First-principles data

[PW6B95-D3(BJ)//ωB97X-D3(BJ)] the product complex of the gas-phase silylation Ir(CH2CHCH2)(CO)3 + Si2H6 → Ir(SiH3)(CO)3 + SiH3CH2CHCH2, singlet (remark: not checked against measurements): relative enthalpy ΔH at 298 K (isolated reactants taken as zero) = -95.9 kJ mol⁻¹
[optB88-vdW//rev-vdW-DF2] CH* dissociation to C* and H* on the Al/Ni termination of NiAl(110) (remark: the same calculation in rev-vdW-DF2 missed its lab check): Ea from the adsorbed reactant = 1.20 eV